Computed values

Li5H4F (space group C2/m, no. 12) by HSE06 hybrid DFT => lowest optical phonon at the zone centre (negative if imaginary) 232.1 cm⁻¹
CuAu2FrSe2 (space group C2/m, no. 12), lattice parameters set to FrAu2CuS2 values by DFT (PBEsol) => lowest optical phonon at the zone centre (negative if imaginary) 38.71 cm⁻¹, mean electronic relative permittivity 6.959, long-wavelength refractive index (mean over directions) 2.638
AgHg2InS4 (space group I-42m), +3% uniaxial strain along [001] by DFT-LDA => lowest optical phonon at the zone centre (negative if imaginary) 20.79 cm⁻¹
RhTiHf2 (space group P4/mmm, no. 123) by DFT (PBEsol) => lowest optical phonon at the zone centre (negative if imaginary) 86.22 cm⁻¹